Computed values

Q: What does r2SCAN+rVV10 give for acetylacetone (enol) adsorbed on GaN(0001), with three F for every four top Ga atoms (coverage 0.95 per nm², intact) (remark: not checked against measurements; the slab has an unscreened polarization field; a bond of the surface opens)?
A: The adsorption energy E_ads (negative = exothermic) is -2.88 eV.

Task: estimate the r2SCAN+rVV10//rev-vdW-DF2 result for the reaction Al(Me-amd)(CH3)2* → Al(Me-amd)(CH3)* + CH3* on Al/Cu-terminated η2-CuAl(001) (axes b < c < a) (Me-amd: N,N'-dimethylacetamidinate) (remark: the same calculation in rev-vdW-DF2 missed its lab check).
Answer: activation barrier relative to the adsorbed reactant 0.34 eV and apparent activation energy relative to the gas-phase reactant -1.64 eV

Q: What does transition-state theory on r2SCAN+rVV10 give for the etch step (*Si)2(*SiH)SiF + HF(g) + H2O(g) → (*Si)(*SiH)SiF2 + *SiH + H2O(g) (HF breaking the Si-Si back bond, with H2O as the proton's relay; doped with As; As in place of a subsurface Si, two bonds from the site) on H-terminated Si(100)-(2×1) (one H per dimer atom) (periodic slab with a lateral area of 1.18 nm²) (remark: this method missed its lab check on barriers; a lower path may exist; a state is metallic, and so sensitive to the k-mesh; for very heavy doping, and the dopant's effect is uncertain by about 0.1 eV)?
A: The log base 10 of the per-second reaction rate constant of the adsorbed species at 25 °C is -7.1, the log base 10 of the per-second reaction rate constant of the adsorbed species at 250 °C is 1.2 and the log base 10 of the per-second reaction rate constant of the adsorbed species at 600 °C is 5.6.

Q: What does r2SCAN on HSE06 geometries give for the Sb_Ga defect in zinc-blende gallium monophosphide (charge -1, spin 1/2, about C3v symmetry, nucleus: P with 3 Ga at 2.32 to 2.35 Å and 1 Sb at 2.59 Å, 2.59 Å from the atom with the most spin, mean of 3 alike) (remark: the isotropic part lacks core polarization)?
A: The ³¹P Fermi contact hyperfine constant is 17.2 MHz and the dipolar ³¹P hyperfine coupling T (A∥ = A_iso + 2T) is 17.6 MHz.